First-principles data

compound; system; functional; remark; (1+/0) charge transition level above the VBM [eV]; (1+/0) charge transition level below the CBM [eV]
amorphous InGaZnO₄; Te substituting for In (Te_In), ⟨…⟩ over sites; HSE06 hybrid DFT; "this method failed its lab check; a learned potential made the glass; often metastable"; 3.47; -0.76